Simulation summary

| Crystal | Symmetry | System | Theory | Remark | Result |
|---|---|---|---|---|---|
| 2H-silver gallium oxide | P6$_{3}$/mmc, #194 | -3.6% biaxial strain in the (0001) plane | PBE | - | lattice strain Δd/d$_{0}$ of the (0001) planes 1.290 % |
| cubic GaMo$_{4}$Se$_{8}$ | - | +1.6% biaxial strain in the (001) plane | PBEsol | doubtful: the smearing may have much effect on the result | spin polarization P close to the Fermi level -20.62 %; largest single-site spin moment (m$_{max}$) 0.169 Bohr magnetons |